Relaxed structures from a DFT study of Al on Au's site at the 1/2⟨110⟩ 60° dislocation in Au (Fm-3m)

They can include metastable forms and reference structures, such as a clean host or a free molecule. Learned potentials proposed many of the starting structures, and made any amorphous part.

The defect in the dipole's cell (AlAu629), relaxed in PBEsol with the first 420 atoms held:
630
Lattice="43.9403 0 -0.7218 1.2405 28.2963 0.7132 0 0 8.6613" pbc="T T T"
Au 20.598 1.246 -0.286
Au 22.343 3.484 -0.265
Au 42.462 10.467 -0.264
Au 44.093 12.923 -0.321
Au 29.203 5.614 -0.243
Au 34.266 5.583 -0.192
Au 24.117 5.735 -0.234
Au 30.933 7.942 -0.177
Au 25.957 8.037 -0.189
Au 40.888 8.031 -0.162
Au 37.557 10.347 -0.157
Au 39.202 12.779 -0.186
Au 41.219 1.049 -0.068
Au 39.33 5.637 -0.109
Au 35.922 7.942 -0.146
Au 32.637 10.303 -0.128
Au 27.719 10.375 -0.126
Au 42.842 3.41 -0.025
Au 24.541 12.894 -0.036
Au 21.354 15.452 0.074
Au 19.93 20.302 0.224
Au 3.418 10.666 0.269
Au 1.867 8.208 0.388
Au 1.799 15.387 0.369
Au 20.11 27.293 0.397
Au 0.494 5.775 0.713
Au 44.384 24.811 0.692
Au 2.457 1.239 0.805
Au 4.097 3.591 0.917
Au 7.662 1.351 1.085
Au 18.012 1.334 1.193
Au 12.848 1.4 1.218
Au 19.751 3.582 1.217
Au 26.666 5.664 1.198
Au 21.545 5.822 1.233
Au 5.761 5.899 1.224
Au 43.357 8.107 1.224
Au 40.011 10.398 1.245
Au 41.647 12.837 1.196
Au 43.294 15.285 1.17
Au 9.334 3.659 1.262
Au 14.542 3.7 1.284
Au 36.798 5.597 1.295
Au 16.305 5.97 1.303
Au 33.429 7.931 1.283
Au 28.44 7.978 1.257
Au 38.409 7.977 1.301
Au 23.492 8.119 1.263
Au 18.646 8.322 1.307
Au 30.175 10.324 1.317
Au 35.1 10.313 1.308
Au 25.274 10.454 1.323
Au 43.805 1.14 1.448
Au 40.27 3.332 1.357
Au 41.872 5.698 1.374
Au 11.007 5.981 1.366
Au 9.122 8.33 1.445
Au 13.89 8.419 1.369
Au 20.42 10.669 1.357
Au 15.572 10.831 1.417
Au 22.11 13.006 1.426
Au 10.721 10.801 1.496
Au 12.356 13.234 1.533
Au 17.24 13.196 1.471
Au 18.917 15.545 1.533
Au 4.005 22.616 1.545
Au 2.067 27.171 1.468
Au 5.866 10.718 1.619
Au 7.485 13.149 1.627
Au 9.132 15.587 1.625
Au 14.023 15.634 1.564
Au 20.619 17.889 1.6
Au 10.79 18.008 1.618
Au 15.715 18.008 1.606
Au 7.477 20.34 1.625
Au 12.456 20.394 1.639
Au 9.081 22.722 1.625
Au 5.604 24.982 1.56
Au 7.237 27.334 1.633
Au 4.296 8.295 1.67
Au 4.246 15.476 1.737
Au 5.88 17.917 1.686
Au 2.531 20.204 1.712
Au 17.445 20.357 1.665
Au 14.144 22.739 1.703
Au 19.211 22.674 1.725
Au 10.732 25.063 1.705
Au 0.971 10.565 1.813
Au 2.598 13.026 1.765
Au 0.98 17.745 1.847
Au 20.953 24.951 1.775
Au 15.841 25.058 1.786
Au 12.407 27.382 1.825
Au 17.54 27.356 1.858
Au 43.414 27.073 2.108
Au 1.488 3.501 2.22
Au 3.093 5.848 2.314
Au 5.052 1.319 2.366
Au 20.598 1.246 2.601
Au 10.262 1.38 2.627
Au 22.343 3.484 2.622
Au 6.723 3.623 2.591
Au 29.203 5.614 2.644
Au 42.462 10.467 2.623
Au 44.093 12.923 2.566
Au 44.024 20.101 2.555
Au 15.429 1.388 2.66
Au 11.938 3.695 2.737
Au 17.148 3.66 2.698
Au 34.266 5.583 2.695
Au 24.117 5.735 2.653
Au 18.942 5.908 2.709
Au 30.933 7.942 2.711
Au 35.922 7.942 2.741
Au 25.957 8.037 2.698
Au 40.888 8.031 2.725
Au 21.054 8.219 2.725
Au 37.557 10.347 2.73
Au 39.202 12.779 2.701
Au 41.219 1.049 2.819
Au 39.33 5.637 2.779
Au 8.383 5.939 2.796
Au 13.651 5.997 2.784
Au 11.514 8.386 2.846
Au 16.263 8.397 2.781
Au 32.637 10.303 2.759
Au 27.719 10.375 2.761
Au 22.843 10.556 2.78
Au 17.998 10.77 2.828
Au 42.842 3.41 2.863
Au 13.146 10.839 2.897
Au 24.541 12.894 2.851
Au 19.678 13.114 2.891
Au 14.798 13.238 2.943
Au 1.439 22.538 2.922
Au 3.031 24.902 2.941
Au 6.713 8.3 2.967
Au 8.297 10.752 2.992
Au 9.92 13.196 3.019
Au 21.354 15.452 2.961
Au 11.576 15.624 3.033
Au 16.472 15.608 2.99
Au 18.173 17.963 3.049
Au 6.548 22.679 3.028
Au 4.653 27.264 2.984
Au 5.044 13.1 3.134
Au 6.69 15.538 3.118
Au 8.333 17.971 3.086
Au 13.252 18.023 3.052
Au 4.998 20.283 3.091
Au 19.93 20.302 3.111
Au 9.963 20.378 3.069
Au 14.952 20.387 3.098
Au 11.613 22.74 3.112
Au 8.168 25.039 3.072
Au 3.418 10.666 3.156
Au 3.428 17.845 3.199
Au 16.676 22.719 3.165
Au 18.393 25.019 3.232
Au 13.289 25.069 3.204
Au 9.827 27.364 3.191
Au 1.867 8.208 3.275
Au 1.799 15.387 3.256
Au 20.11 27.293 3.284
Au 14.975 27.384 3.3
Au 0.494 5.775 3.6
Au 44.384 24.811 3.579
Au 2.457 1.239 3.692
Au 4.097 3.591 3.804
Au 7.662 1.351 3.972
Au 18.012 1.334 4.08
Au 12.848 1.4 4.105
Au 19.751 3.582 4.104
Au 9.334 3.659 4.149
Au 26.666 5.664 4.085
Au 21.545 5.822 4.12
Au 5.761 5.899 4.111
Au 28.44 7.978 4.144
Au 43.357 8.107 4.111
Au 40.011 10.398 4.132
Au 41.647 12.837 4.083
Au 43.294 15.285 4.057
Au 40.27 3.332 4.244
Au 14.542 3.7 4.171
Au 36.798 5.597 4.182
Au 16.305 5.97 4.191
Au 33.429 7.931 4.17
Au 38.409 7.977 4.188
Au 23.492 8.119 4.15
Au 18.646 8.322 4.194
Au 30.175 10.324 4.204
Au 35.1 10.313 4.195
Au 25.274 10.454 4.21
Au 20.42 10.669 4.245
Au 43.805 1.14 4.335
Au 41.872 5.698 4.261
Au 11.007 5.981 4.253
Au 9.122 8.33 4.332
Au 13.89 8.419 4.257
Au 15.572 10.831 4.304
Au 22.11 13.006 4.313
Au 10.721 10.801 4.383
Au 12.356 13.234 4.42
Au 17.24 13.196 4.358
Au 18.917 15.545 4.42
Au 4.005 22.616 4.433
Au 5.604 24.982 4.447
Au 2.067 27.171 4.355
Au 5.866 10.718 4.506
Au 7.485 13.149 4.514
Au 9.132 15.587 4.512
Au 14.023 15.634 4.451
Au 20.619 17.889 4.487
Au 10.79 18.008 4.505
Au 15.715 18.008 4.493
Au 7.477 20.34 4.512
Au 12.456 20.394 4.526
Au 9.081 22.722 4.512
Au 7.237 27.334 4.52
Au 4.296 8.295 4.557
Au 4.246 15.476 4.624
Au 5.88 17.917 4.573
Au 2.531 20.204 4.599
Au 17.445 20.357 4.552
Au 14.144 22.739 4.59
Au 19.211 22.674 4.612
Au 10.732 25.063 4.592
Au 0.971 10.565 4.7
Au 2.598 13.026 4.652
Au 0.98 17.745 4.734
Au 20.953 24.951 4.662
Au 15.841 25.058 4.673
Au 12.407 27.382 4.712
Au 17.54 27.356 4.746
Au 43.414 27.073 4.996
Au 1.488 3.501 5.107
Au 3.093 5.848 5.201
Au 5.052 1.319 5.253
Au 44.024 20.101 5.442
Au 20.598 1.246 5.488
Au 10.262 1.38 5.514
Au 15.429 1.388 5.547
Au 22.343 3.484 5.51
Au 6.723 3.623 5.478
Au 29.203 5.614 5.531
Au 24.117 5.735 5.54
Au 42.462 10.467 5.51
Au 44.093 12.923 5.453
Au 11.938 3.695 5.624
Au 17.148 3.66 5.586
Au 34.266 5.583 5.582
Au 18.942 5.908 5.596
Au 30.933 7.942 5.598
Au 35.922 7.942 5.628
Au 25.957 8.037 5.586
Au 40.888 8.031 5.612
Au 21.054 8.219 5.612
Au 32.637 10.303 5.647
Au 37.557 10.347 5.617
Au 27.719 10.375 5.648
Au 39.202 12.779 5.588
Au 41.219 1.049 5.706
Au 39.33 5.637 5.666
Au 8.383 5.94 5.683
Au 13.651 5.997 5.671
Au 11.514 8.386 5.733
Au 16.263 8.397 5.668
Au 22.843 10.556 5.667
Au 17.998 10.77 5.715
Au 24.541 12.894 5.738
Au 42.842 3.41 5.75
Au 13.145 10.839 5.784
Au 19.678 13.114 5.778
Au 14.798 13.238 5.83
Au 21.354 15.452 5.848
Au 1.439 22.538 5.809
Au 3.031 24.902 5.828
Au 6.713 8.3 5.855
Au 8.297 10.752 5.879
Au 9.92 13.196 5.906
Au 11.576 15.624 5.92
Au 16.472 15.608 5.877
Au 13.252 18.023 5.939
Au 18.173 17.963 5.936
Au 6.548 22.679 5.916
Au 4.653 27.264 5.871
Au 3.418 10.666 6.043
Au 5.044 13.1 6.021
Au 6.69 15.538 6.005
Au 8.333 17.971 5.973
Au 4.998 20.283 5.978
Au 19.93 20.302 5.998
Au 9.963 20.378 5.956
Au 14.952 20.387 5.985
Au 11.613 22.74 5.999
Au 8.168 25.039 5.959
Au 1.799 15.387 6.143
Au 3.428 17.845 6.086
Au 16.676 22.719 6.052
Au 18.393 25.019 6.119
Au 13.289 25.069 6.091
Au 9.827 27.364 6.078
Au 1.867 8.208 6.162
Au 20.11 27.293 6.171
Au 14.975 27.384 6.187
Au 0.494 5.775 6.487
Au 44.384 24.811 6.466
Au 2.457 1.239 6.579
Au 4.097 3.591 6.692
Au 7.662 1.351 6.859
Au 43.294 15.285 6.944
Au 18.012 1.334 6.968
Au 12.848 1.4 6.992
Au 19.751 3.582 6.991
Au 9.334 3.659 7.037
Au 26.666 5.664 6.973
Au 21.545 5.822 7.007
Au 5.761 5.899 6.998
Au 28.44 7.978 7.031
Au 23.492 8.119 7.038
Au 43.357 8.107 6.999
Au 40.011 10.398 7.019
Au 41.647 12.837 6.971
Au 40.27 3.332 7.131
Au 14.542 3.7 7.058
Au 36.798 5.597 7.069
Au 41.872 5.698 7.149
Au 11.007 5.981 7.14
Au 16.305 5.97 7.078
Au 33.429 7.931 7.057
Au 38.409 7.977 7.075
Au 18.646 8.322 7.081
Au 13.89 8.419 7.144
Au 30.175 10.324 7.091
Au 35.1 10.313 7.083
Au 25.274 10.454 7.098
Au 20.42 10.669 7.131
Au 43.805 1.14 7.223
Au 9.122 8.33 7.219
Au 15.572 10.831 7.191
Au 22.11 13.006 7.2
Au 17.24 13.196 7.245
Au 2.067 27.171 7.242
Au 10.721 10.801 7.27
Au 12.356 13.234 7.307
Au 18.917 15.545 7.307
Au 14.023 15.634 7.338
Au 4.005 22.616 7.32
Au 5.604 24.982 7.334
Au 4.296 8.295 7.444
Au 5.866 10.718 7.393
Au 7.485 13.149 7.402
Au 9.132 15.587 7.399
Au 20.619 17.889 7.374
Au 10.79 18.008 7.392
Au 15.715 18.008 7.38
Au 7.477 20.34 7.399
Au 12.456 20.394 7.413
Au 17.445 20.357 7.439
Au 9.081 22.722 7.399
Au 7.237 27.334 7.407
Au 2.598 13.026 7.539
Au 4.246 15.476 7.511
Au 5.88 17.917 7.461
Au 2.531 20.204 7.486
Au 14.144 22.739 7.477
Au 19.211 22.674 7.499
Au 20.953 24.951 7.549
Au 10.732 25.063 7.479
Au 0.971 10.565 7.586
Au 0.98 17.745 7.621
Au 15.841 25.058 7.56
Au 12.407 27.382 7.599
Au 17.54 27.356 7.633
Au 43.414 27.073 7.883
Au 1.488 3.502 7.994
Au 5.052 1.319 8.14
Au 3.093 5.848 8.088
Au 44.024 20.101 8.33
Au 10.262 1.38 8.401
Au 15.429 1.388 8.434
Au 6.723 3.623 8.365
Au 11.938 3.695 8.511
Au 17.148 3.66 8.472
Au 18.942 5.908 8.483
Au 21.054 8.219 8.499
Au 8.383 5.939 8.569
Au 13.651 5.997 8.558
Au 11.514 8.386 8.62
Au 16.263 8.397 8.555
Au 22.843 10.556 8.554
Au 17.998 10.77 8.602
Au 6.713 8.3 8.741
Au 13.146 10.839 8.671
Au 19.678 13.114 8.665
Au 14.798 13.238 8.717
Au 1.439 22.538 8.695
Au 3.031 24.902 8.715
Au 8.297 10.752 8.766
Au 9.92 13.196 8.793
Au 11.576 15.624 8.807
Au 16.472 15.608 8.764
Au 13.252 18.023 8.826
Au 18.173 17.963 8.823
Au 9.963 20.378 8.843
Au 6.548 22.679 8.802
Au 8.168 25.039 8.846
Au 4.653 27.264 8.757
Au 5.044 13.1 8.908
Au 6.69 15.538 8.892
Au 8.333 17.971 8.86
Au 4.998 20.283 8.865
Au 14.952 20.387 8.872
Au 11.613 22.74 8.886
Au 16.676 22.719 8.939
Au 3.428 17.845 8.973
Au 18.393 25.019 9.006
Au 13.289 25.069 8.977
Au 9.827 27.364 8.965
Au 14.975 27.384 9.074
Au 30.896 0.943 -0.346
Au 25.763 1.045 -0.331
Au 36.041 0.951 -0.259
Au 27.482 3.316 -0.292
Au 32.586 3.254 -0.269
Au 37.705 3.279 -0.152
Au 40.846 15.215 -0.194
Au 42.47 17.647 -0.212
Au 29.426 12.729 -0.06
Au 34.315 12.704 -0.1
Au 35.969 15.122 -0.075
Au 31.098 15.109 0
Au 26.217 15.223 0.043
Au 37.587 17.566 -0.037
Au 39.171 20.017 -0.008
Au 32.733 17.532 0.06
Au 27.891 17.555 0.12
Au 34.38 19.925 0.121
Au 23.05 17.789 0.152
Au 29.586 19.91 0.184
Au 24.828 20.125 0.223
Au 26.942 22.425 0.249
Al 32.27 22.376 0.196
Au 37.483 22.376 0.165
Au 33.891 24.573 0.232
Au 21.761 22.609 0.278
Au 28.708 24.669 0.273
Au 39.15 24.691 0.35
Au 23.529 24.861 0.318
Au 30.441 26.937 0.31
Au 35.594 26.924 0.324
Au 25.275 27.095 0.349
Au 42.773 22.465 0.59
Au 40.818 26.998 0.553
Au 33.465 0.939 1.118
Au 28.332 0.978 1.099
Au 23.184 1.142 1.131
Au 30.034 3.274 1.153
Au 35.143 3.258 1.22
Au 24.92 3.389 1.163
Au 31.735 5.588 1.222
Au 38.635 0.984 1.286
Au 36.759 12.731 1.309
Au 38.405 15.167 1.316
Au 40.02 17.598 1.332
Au 41.592 20.019 1.282
Au 31.871 12.702 1.367
Au 26.98 12.793 1.396
Au 33.531 15.109 1.41
Au 28.659 15.14 1.469
Au 23.785 15.34 1.503
Au 30.326 17.522 1.54
Au 35.163 17.517 1.462
Au 36.762 19.988 1.524
Au 25.472 17.672 1.584
Au 31.981 20.062 1.563
Au 34.842 22.333 1.603
Au 29.621 22.353 1.647
Au 27.228 20.015 1.657
Au 22.392 20.227 1.671
Au 40.115 22.413 1.718
Au 24.334 22.523 1.712
Au 31.337 24.61 1.673
Au 36.538 24.655 1.691
Au 26.121 24.758 1.74
Au 33.022 26.922 1.745
Au 27.861 27.002 1.773
Au 22.688 27.201 1.817
Au 38.21 26.965 1.851
Au 41.775 24.726 1.995
Au 30.897 0.946 2.54
Au 25.764 1.046 2.557
Au 36.051 0.959 2.627
Au 27.482 3.317 2.595
Au 32.587 3.256 2.618
Au 37.708 3.281 2.735
Au 40.846 15.215 2.694
Au 42.47 17.647 2.676
Au 29.426 12.729 2.827
Au 34.315 12.703 2.786
Au 35.969 15.122 2.813
Au 31.099 15.109 2.886
Au 26.219 15.225 2.93
Au 32.734 17.535 2.938
Au 37.587 17.565 2.851
Au 39.172 20.016 2.88
Au 27.895 17.564 3.008
Au 23.05 17.79 3.039
Au 34.357 19.933 3.011
Au 29.616 19.931 3.072
Au 24.827 20.128 3.111
Au 26.94 22.434 3.135
Au 32.257 22.378 3.066
Au 37.501 22.378 3.051
Au 33.963 24.651 3.132
Au 21.759 22.609 3.164
Au 28.731 24.67 3.155
Au 39.159 24.694 3.235
Au 23.531 24.861 3.205
Au 30.441 26.947 3.197
Au 35.623 26.948 3.212
Au 25.276 27.096 3.237
Au 40.821 27 3.439
Au 42.777 22.465 3.477
Au 33.469 0.943 4.006
Au 28.333 0.978 3.989
Au 23.184 1.142 4.018
Au 30.036 3.271 4.041
Au 24.92 3.389 4.05
Au 35.144 3.26 4.108
Au 31.735 5.587 4.11
Au 38.638 0.987 4.175
Au 36.759 12.731 4.196
Au 38.405 15.168 4.203
Au 40.02 17.599 4.219
Au 41.592 20.02 4.17
Au 31.871 12.702 4.254
Au 26.98 12.794 4.282
Au 33.533 15.105 4.295
Au 35.16 17.521 4.349
Au 28.658 15.14 4.356
Au 23.786 15.34 4.39
Au 30.323 17.509 4.425
Au 36.757 19.988 4.406
Au 25.474 17.673 4.471
Au 31.985 19.95 4.491
Au 27.234 20.019 4.538
Au 34.895 22.342 4.494
Au 29.578 22.36 4.547
Au 22.392 20.227 4.558
Au 40.124 22.415 4.607
Au 24.327 22.525 4.599
Au 31.329 24.643 4.581
Au 36.564 24.665 4.581
Au 26.127 24.759 4.626
Au 33.023 26.937 4.635
Au 27.865 27.001 4.66
Au 38.219 26.972 4.74
Au 22.688 27.201 4.704
Au 41.776 24.727 4.883
Au 30.897 0.94 5.432
Au 25.763 1.045 5.443
Au 36.049 0.959 5.516
Au 27.482 3.317 5.483
Au 32.587 3.253 5.506
Au 37.707 3.281 5.623
Au 40.846 15.215 5.581
Au 42.47 17.647 5.563
Au 29.425 12.728 5.715
Au 34.315 12.702 5.674
Au 35.968 15.122 5.699
Au 37.587 17.566 5.736
Au 31.098 15.104 5.776
Au 26.219 15.225 5.817
Au 32.738 17.517 5.838
Au 39.171 20.017 5.765
Au 27.895 17.564 5.894
Au 23.05 17.79 5.926
Au 34.359 19.937 5.898
Au 37.499 22.379 5.942
Au 29.617 19.931 5.955
Au 24.827 20.128 5.995
Au 26.936 22.433 6.022
Au 32.247 22.374 5.992
Au 28.731 24.667 6.049
Au 33.964 24.65 5.995
Au 21.758 22.609 6.053
Au 39.156 24.695 6.126
Au 23.53 24.861 6.092
Au 30.447 26.933 6.094
Au 35.621 26.949 6.101
Au 25.276 27.095 6.123
Au 40.819 27 6.328
Au 42.773 22.466 6.365
Au 33.464 0.936 6.896
Au 28.333 0.974 6.873
Au 23.184 1.142 6.905
Au 30.034 3.272 6.927
Au 24.92 3.389 6.937
Au 35.142 3.257 6.996
Au 31.735 5.587 6.996
Au 38.634 0.984 7.063
Au 31.871 12.699 7.142
Au 36.759 12.731 7.083
Au 38.405 15.168 7.09
Au 40.019 17.599 7.106
Au 41.592 20.02 7.057
Au 26.98 12.793 7.169
Au 28.658 15.14 7.243
Au 33.532 15.104 7.185
Au 35.163 17.518 7.235
Au 23.785 15.34 7.277
Au 30.325 17.519 7.311
Au 36.762 19.989 7.29
Au 25.472 17.672 7.357
Au 27.227 20.015 7.419
Au 31.982 20.028 7.413
Au 22.392 20.226 7.446
Au 29.606 22.349 7.448
Au 34.844 22.34 7.385
Au 40.112 22.414 7.494
Au 24.332 22.523 7.486
Au 31.343 24.579 7.501
Au 36.539 24.659 7.472
Au 26.12 24.756 7.513
Au 33.021 26.914 7.526
Au 27.861 27 7.544
Au 38.208 26.967 7.629
Au 22.689 27.201 7.591
Au 41.773 24.726 7.77
